{"compound": "amorphous HfO2 with 6.7 OH/nm²", "system": "trimethylgallium adsorbed on a full inhibitor layer of (dimethylamino)trimethylsilane (bound by SiMe3(NMe2) + H* → SiC3H9* + C2H7N; 2.5 per nm²), less one molecule per cell,, 1.19 nm² supercell", "method": "r2SCAN+rVV10", "remark": "one patch of a glass that a learned potential made", "shortest gallium–oxygen distance, from the molecule to the surface [Å]": 2.12, "elevation of the precursor's Ga above the highest non-hydrogen atom of the undisturbed layer [Å]": -3.0, "total Bader charge of the adsorbed molecule [e]": -0.06}